{"formula": "rock-salt titanium nitride", "sg": "Fm-3m", "xc": "revPBE+D3", "remark": "the same as its TO mode, since it is a metal in this method", "longitudinal optical phonon frequency at the Γ point [cm⁻¹]": 556}
{"formula": "chalcopyrite copper gallium sulfide", "xc": "PBE+D3", "remark": "the highest of several in any direction", "longitudinal optical phonon frequency at the Γ point [cm⁻¹]": 384}
{"formula": "sodium nitrite (NaNO₂)", "sg": "Imm2", "xc": "r2SCAN", "remark": "the highest of several in any direction", "longitudinal optical phonon frequency at the Γ point [cm⁻¹]": 1385}
{"formula": "zinc gallate spinel", "xc": "revPBE+D3", "remark": "the highest of several", "longitudinal optical phonon frequency at the Γ point [cm⁻¹]": 642}
{"formula": "trigonal lithium hexafluorozirconate", "xc": "PBEsol", "remark": "the highest of several in any direction", "longitudinal optical phonon frequency at the Γ point [cm⁻¹]": 620}
{"formula": "scheelite-type barium molybdate", "xc": "PBE0", "remark": "the highest of several in any direction", "longitudinal optical phonon frequency at the Γ point [cm⁻¹]": 936}
{"formula": "cadmium oxide (CdO)", "sg": "Fm-3m", "xc": "vdW-DF-cx", "remark": "the same as its TO mode, since it is a metal in this method", "longitudinal optical phonon frequency at the Γ point [cm⁻¹]": 260, "lab value": "zone-centre LO phonon = 527 cm⁻¹ (cubic)"}
{"formula": "inverse spinel magnesium ferrite", "sg": "Imma", "xc": "r²SCAN+rVV10", "remark": "the highest of several in any direction; with HSE06's ε∞", "longitudinal optical phonon frequency at the Γ point [cm⁻¹]": 750}
{"formula": "wurtzite cadmium selenide", "xc": "PBEsol", "remark": "the highest of several in any direction", "longitudinal optical phonon frequency at the Γ point [cm⁻¹]": 199, "lab value": "zone-centre LO phonon = 26.1 meV (bulk)"}
{"formula": "LaVO4", "sg": "P21/c", "xc": "r2SCAN", "remark": "the highest of several in any direction", "longitudinal optical phonon frequency at the Γ point [cm⁻¹]": 943}
{"formula": "cesium silver bismuth bromide (Cs₂AgBiBr₆)", "sg": "Fm-3m", "xc": "PBE", "remark": "the highest of several", "longitudinal optical phonon frequency at the Γ point [cm⁻¹]": 161}
{"formula": "orthorhombic molybdenum(VI) oxide", "xc": "PBE+D3", "remark": "D3 may have made this false; the highest of several in any direction", "longitudinal optical phonon frequency at the Γ point [cm⁻¹]": 1032}
{"formula": "kyawthuite (bismuth antimonate)", "xc": "HSEsol", "remark": "the highest of several in any direction", "longitudinal optical phonon frequency at the Γ point [cm⁻¹]": 787}
{"formula": "scheelite strontium tungstate", "sg": "I4₁/a", "xc": "r²SCAN+rVV10", "remark": "the highest of several in any direction", "longitudinal optical phonon frequency at the Γ point [cm⁻¹]": 908}
{"formula": "WOCl4", "sg": "I4", "xc": "r²SCAN+D3", "remark": "D3 may have made this false; the highest of several in any direction", "longitudinal optical phonon frequency at the Γ point [cm⁻¹]": 921}
{"formula": "3R-LaCuO₂", "xc": "revPBE+D3", "remark": "the highest of several in any direction", "longitudinal optical phonon frequency at the Γ point [cm⁻¹]": 678}